First-principles data

Q: What does r2SCAN+D3(BJ) give for a freestanding sheet of Bi2 S1 Te2 (double layer, interlayer rotation 180°, Te–Te eclipsed across the interface)?
A: The ionisation energy is 5.51 eV.

Q: What does PBE+D3(BJ) give for a freestanding sheet of bismuth sulfide (Bi2S3) (bilayer, 0° twist, S atop Bi)?
A: The ionisation energy is 6.13 eV.